SnPb2CGe2 (space group I-4m2), under +5.4% shear between [001] and [110] / HSE06 / N(E) within ~0.2 eV of EF 0.179 states/eV per atom / E_strain 8.994 meV/atom / shearing stress (τ) 2.070 GPa
YRh2GeAs (space group I4mm) / r²SCAN+SOC / N(E) within ~0.2 eV of EF 0.547 states/eV per atom
LaNiCuGa (space group R3m), ε_[1-100] = +1.5%, uniaxial / HSE06 / N(E) within ~0.2 eV of EF 0.603 states/eV per atom / average vF 4.525 10⁵ m/s / E_strain 0.998 meV/atom / applied uniaxial stress (σ > 0 for tension) 1.226 GPa
Mg4YSc3Ir2 (space group Amm2), -1.5% (010) biaxial strain / r²SCAN / N(E) within ~0.2 eV of EF 0.462 states/eV per atom / E_strain 1.834 meV/atom / half-trace of the in-plane stress tensor (compression negative) -1.078 GPa
Mg2ScZn6 (space group P6/mmm), on the lattice of Mg2TiZn6 / r²SCAN / N(E) within ~0.2 eV of EF 0.430 states/eV per atom
cubic titanium(IV) carbide, ε_[111] = +1%, uniaxial / HISS / N(E) within ~0.2 eV of EF 0.082 states/eV per atom / E_strain 1.594 meV/atom / applied uniaxial stress (σ > 0 for tension) 5.313 GPa
WC-type zirconium monotelluride / MGGAC / N(E) within ~0.2 eV of EF 0.134 states/eV per atom
Y2LuAlO (space group P4/mmm) / PBEsol / N(E) within ~0.2 eV of EF 0.580 states/eV per atom / G_VRH 56.75 GPa / modulus of elasticity (Hill average) 141.2 GPa / C11 169.6 GPa / C12 38.51 GPa / C13 57.73 GPa
Ta3CuAl2 (space group P2/m) / r²SCAN / N(E) within ~0.2 eV of EF 0.495 states/eV per atom / orientationally averaged unscreened plasma frequency 4.646 eV / ρ0λ averaged over transport directions 12.66 10⁻¹⁶ Ω m²
NbWSSe3 (space group P3m1), +0.8% biaxial strain in the (0001) plane / rVV10 / N(E) within ~0.2 eV of EF 0.574 states/eV per atom / E_strain 1.677 meV/atom / half-trace of the in-plane stress tensor (compression negative) 1.577 GPa
ZrTiAg (space group I4mm), uniaxial [100] strain of +2%, laterally clamped / TM / N(E) within ~0.2 eV of EF 0.627 states/eV per atom / average vF 3.334 10⁵ m/s / E_strain 3.483 meV/atom / applied uniaxial stress (σ > 0 for tension) 3.355 GPa
Zr2Si2TeSe (space group P4mm) / mBEEF (remark: doubtful: it relaxed to a cell whose proportions differ from the given one's by over 8%) / N(E) within ~0.2 eV of EF 0.240 states/eV per atom
BaCuAl2 (space group R-3m), constrained to the BaPtAl2 lattice / r²SCAN / N(E) within ~0.2 eV of EF 0.732 states/eV per atom / average vF 4.285 10⁵ m/s / orientationally averaged unscreened plasma frequency 4.565 eV / ρ0λ averaged over transport directions 13.72 10⁻¹⁶ Ω m² / ρλ perpendicular to the c-axis 12.44 10⁻¹⁶ Ω m² / out-of-plane (c-axis) ρλ product 17.28 10⁻¹⁶ Ω m²
In4AsP2Te (space group Cmmm) / MS0 / N(E) within ~0.2 eV of EF 0.358 states/eV per atom
Zr2TiCu (space group P4_2/mmc) / HSE06 / N(E) within ~0.2 eV of EF 0.710 states/eV per atom
WPt3 (space group P4/mmm) / PBEsol / N(E) within ~0.2 eV of EF 0.740 states/eV per atom / average vF 5.297 10⁵ m/s / orientationally averaged unscreened plasma frequency 6.938 eV / ab-plane unscreened plasma frequency 7.688 eV / Drude ħω_p (c-axis component) 5.116 eV / ρ0λ averaged over transport directions 6.695 10⁻¹⁶ Ω m²
ordered AlSb0.75As0.25 (space group R-3m), at 4.5 gigapascals / HSE06 / N(E) within ~0.2 eV of EF 0.337 states/eV per atom
Rb2BaPtO4 (space group I-4m2), constrained to the K2BaPtO4 lattice / r²SCAN+D3(BJ)-ATM / N(E) within ~0.2 eV of EF 1.207 states/eV per atom
Mg3Rh2PdIn3 (space group P-62m) / HSE06 / N(E) within ~0.2 eV of EF 0.350 states/eV per atom
eta-AuSn4 (space group Ccce) / optB88-vdW / N(E) within ~0.2 eV of EF 0.494 states/eV per atom
TiNb2Mo3 (space group Cmm2), +1.2% (100) biaxial strain / PBEsol / N(E) within ~0.2 eV of EF 1.028 states/eV per atom / E_strain 5.210 meV/atom / half-trace of the in-plane stress tensor (compression negative) 4.037 GPa
ordered BaSn0.5Ge0.5 (space group Amm2), +0.75% (001) biaxial strain / HSEsol / N(E) within ~0.2 eV of EF 0.267 states/eV per atom / average vF 2.910 10⁵ m/s / E_strain 0.970 meV/atom / half-trace of the in-plane stress tensor (compression negative) 0.492 GPa
WNi6In (space group P4/mmm) / SCAN / N(E) within ~0.2 eV of EF 0.811 states/eV per atom
SbTe5 (space group P2/m) / LDA / N(E) within ~0.2 eV of EF 0.503 states/eV per atom / G_VRH 12.77 GPa / modulus of elasticity (Hill average) 35.11 GPa / Poisson's ratio (Voigt–Reuss–Hill average) 0.375 / polycrystalline longitudinal elastic wave velocity vl 3.083 km s⁻¹ / transverse sound velocity vt of the polycrystalline aggregate 1.379 km s⁻¹
SrMn2P2 (space group P-3m1) / LDA+U / N(E) within ~0.2 eV of EF 0.796 states/eV per atom / degree of spin polarisation around EF -2.67 % / largest local spin magnetic moment μ_spin 1.518 μB
MgRuIrGe (space group F-43m) / r²SCAN / N(E) within ~0.2 eV of EF 0.325 states/eV per atom / average vF 7.655 10⁵ m/s / orientationally averaged unscreened plasma frequency 6.376 eV / ρ0λ averaged over transport directions 11.13 10⁻¹⁶ Ω m²
LaNiCuZn (space group R3m), constrained to the YNiCuZn lattice / BEEF-vdW / N(E) within ~0.2 eV of EF 0.599 states/eV per atom / average vF 4.386 10⁵ m/s
HfMnCoRh (space group F-43m) / PBEsol / N(E) within ~0.2 eV of EF 0.531 states/eV per atom / average vF 3.124 10⁵ m/s / degree of spin polarisation around EF 9.53 % / G_VRH 57.94 GPa / modulus of elasticity (Hill average) 157.3 GPa / C11 224.1 GPa
ZrRh2Cu (space group P4/mmm) / LDA / N(E) within ~0.2 eV of EF 0.812 states/eV per atom / average vF 3.146 10⁵ m/s
Ta2V2CN3 (space group Pmm2) / OFR2 (remark: doubtful: the average over energy may be far from the value at the Fermi level itself, and can even change the other way) / N(E) within ~0.2 eV of EF 0.454 states/eV per atom
WPd4 (space group I4/mmm) / PBEsol (remark: doubtful) / N(E) within ~0.2 eV of EF 1.018 states/eV per atom
RuCuGaAl (space group F-43m) / HSE06 / N(E) within ~0.2 eV of EF 0.340 states/eV per atom / average vF 8.329 10⁵ m/s / G_VRH 38.80 GPa / modulus of elasticity (Hill average) 108.3 GPa / C11 181.6 GPa / C12 168.4 GPa